DFT results

Within ωB97X-D3(BJ), gaseous BH3(NMe3)⁺ (doublet, cation of: trihydrido(trimethylamine)boron) is found to have a maximum H-B-N angle of 120 degrees.